Simulation summary

Task: estimate the r2SCAN+rVV10 result for amorphous Si-Ca-O-N (cation ratio Si:Ca = 62:38, N/(N+O) = 0.18) (remark: a learned potential made the glass).
Answer: harmonic lattice specific heat C_V at 500 K 0.912 J g⁻¹ K⁻¹ and harmonic lattice specific heat C_V at 600 K 0.962 J g⁻¹ K⁻¹

Task: estimate the r2SCAN+rVV10 result for amorphous Zr58La42 oxide (remark: a learned potential made the glass).
Answer: harmonic lattice specific heat C_V at 100 K 0.175 J g⁻¹ K⁻¹, harmonic lattice specific heat C_V at 150 K 0.261 J g⁻¹ K⁻¹, harmonic lattice specific heat C_V at 200 K 0.323 J g⁻¹ K⁻¹, harmonic lattice specific heat C_V at 250 K 0.367 J g⁻¹ K⁻¹, harmonic lattice specific heat C_V at room temperature 0.397 J g⁻¹ K⁻¹ and harmonic lattice specific heat C_V at 400 K 0.434 J g⁻¹ K⁻¹